Simulation summary

formula	case	theory	remark	Hf 4f7/2 relative binding energy (substrate line set to zero) [eV]
hydroxylated monoclinic HfO2(-111), with 2.3 terminal OH and 2.3 bridging OH per nm²	surface Hf atom (bonded to H and 6 O; 1.6 Å below the adsorbate-free surface's top heavy atom; one of 2 alike) beside the adsorbed product of the step O-H* + SiH3(NSi2H6) → O-SiH3* + disilazane, coverage 0.76 per nm²	PBEsol ΔSCF on r2SCAN+rVV10 geometries	its lab check passed, but had no case like this; the product may have lower forms; less sure for a transition metal in a compound	-0.06